r2SCAN+rVV10 predicts that MnNiSn(11-20) in P63/mmc (8.6 Å thick) has a magnetic moment of 1.41 μB/atom. DFT (r2SCAN) gives a Sn-for-In substitution (site 2 of 8) in In8N5As3 in P3m1 (1/24 substitution) a density of states N(E) averaged over approximately E_F ± 0.4 eV of 0.101 states/eV per atom. DFT (r2SCAN) gives Ta4RhCo(101) in P4/mcc (7.8 Å thick) a WF of 4.32 eV. DFT (r2SCAN) gives rocksalt ThN(001) (15.4 Å thick) a surface energy of 1.26 J/m². SCAN+rVV10 predicts that a Zn-for-In substitution (12-fold site) in YAgIn5 in P4/mmm (1/20 substitution) (remark: doubtful: it includes the strain energy of another functional's geometry) has a ΔE_sub of 0.29 eV. TM gives a neutral N interstitial in PdAg in P-6m2 (supercell size: 36 atoms) a density of states N(E) averaged over approximately E_F ± 0.4 eV of 0.466 states/eV per atom. DFT (r2SCAN) predicts that a neutral Ba-on-Y antisite in BaYMn4P4 in P4/mmm (supercell size: 40 atoms) has a density of states N(E) averaged over approximately E_F ± 0.4 eV of 0.464 states/eV per atom, a spin polarization ratio near the Fermi energy of -7.49 %, a total spin moment m_s of the cell of 31.77 μ_B and a largest single-site spin moment (m_max) of 2.148 μ_B. vdW-DF-cx predicts that the (10-10) surface of Au3Cu3Ga in P63/m (12.5 Å film) has a density of states N(E) averaged over approximately E_F ± 0.2 eV of 0.302 states/eV per atom. PET-OMat-S (machine-learned potential) gives SrMoNiP2 in I-4m2 a polycrystalline shear modulus in the Voigt-Reuss-Hill approximation of 36.78 GPa, an aggregate Young's modulus Y (VRH) of 95.81 GPa, an elastic stiffness coefficient c11 of 141.6 GPa, an elastic stiffness coefficient c12 of 90.75 GPa, an elastic stiffness coefficient c13 of 50.68 GPa and an elastic stiffness coefficient c33 of 94.46 GPa. r2SCAN+D3(BJ) predicts that a sheet of Mo2S3Te in C2/m (2 layers) has an electron affinity (EA) of 4.81 eV. hybrid DFT (HSE06) predicts that IrPdGe2(100) in Pmn21 (3.6 Å thick) has a density of states N(E) averaged over approximately E_F ± 0.2 eV of 0.466 states/eV per atom. hybrid DFT (HSE06) gives the (110) surface of Ta2W2VC5 in I4/mmm (4.4 Å film) a calculated bandgap energy of 0.00 eV.